Computed values

(1 0 0) BaCuSi surface (space group P4/nmm), 4.2 Å slab by rev-vdW-DF2 (remark: doubtful) → electronic density of states near the Fermi level (within about 0.2 eV) 0.611 states/eV per atom
(1 1 0) HfAuAg surface (space group P4/mmm), 9.9 Å slab by SOGGA → electronic density of states near the Fermi level (within about 0.2 eV) 0.473 states/eV per atom
CoPdSn2 (space group P-3m1) by DFT (PBEsol) → electronic density of states near the Fermi level (within about 0.2 eV) 0.571 states/eV per atom, ⟨vF⟩ 6.218 10⁵ m/s
(1 1 0) CaAuAgIn surface (space group F-43m), 4.9 Å slab by hybrid DFT (HSE06) → electronic density of states near the Fermi level (within about 0.2 eV) 0.435 states/eV per atom
Fe6Co (space group R-3m) by HISS (remark: doubtful: the cells may be in different spin or electronic states, so their differences needn't come from the stated change) → electronic density of states near the Fermi level (within about 0.2 eV) 0.427 states/eV per atom, electron spin polarization in an energy window around EF -60.69 %, maximum local spin moment 3.075 Bohr magnetons
TaSnS4 (space group C2/m), isolated sheet, layer number N = 1 by rev-vdW-DF2 → electronic density of states near the Fermi level (within about 0.2 eV) 0.411 states/eV per atom
Ta3Mo (space group I4/mmm) by DFT (PBEsol) → electronic density of states near the Fermi level (within about 0.2 eV) 1.025 states/eV per atom
(10-10) La3In2Ga surface (space group P-3m1), 18.8 Å slab by r2SCAN+SOC → electronic density of states near the Fermi level (within about 0.2 eV) 0.543 states/eV per atom
AuAg3In8 (space group Pm-3m), (111) surface, 7.6 Å film by DFT (PBEsol) (remark: doubtful) → electronic density of states near the Fermi level (within about 0.2 eV) 0.290 states/eV per atom
Pt4Zn3Ga (space group I4/mmm), (100) surface, 6.0 Å film by HISS → electronic density of states near the Fermi level (within about 0.2 eV) 0.260 states/eV per atom
(1 1 0) Sc4AgCu surface (space group P4/mmm), 9.1 Å slab by r2SCAN+D3(BJ) → electronic density of states near the Fermi level (within about 0.2 eV) 1.052 states/eV per atom, electron spin polarization in an energy window around EF -4.38 %, maximum local spin moment 0.334 Bohr magnetons
Zr4ZnIn (space group C2/m) by DFT (PBEsol) → electronic density of states near the Fermi level (within about 0.2 eV) 0.913 states/eV per atom
Cu2P (space group Fm-3m) by TM → electronic density of states near the Fermi level (within about 0.2 eV) 0.396 states/eV per atom, ⟨vF⟩ 7.665 10⁵ m/s
Ta2W, (001) film, about 10 Å thick, with Ti for the outermost Ta by HSEsol → electronic density of states near the Fermi level (within about 0.2 eV) 0.598 states/eV per atom
Y2PdGe (space group P21/m) by BLYP → electronic density of states near the Fermi level (within about 0.2 eV) 0.366 states/eV per atom
(1 1 0) Ru4IrNiAl4 surface (space group P4mm), 4.1 Å slab by hybrid DFT (HSE06) → electronic density of states near the Fermi level (within about 0.2 eV) 0.573 states/eV per atom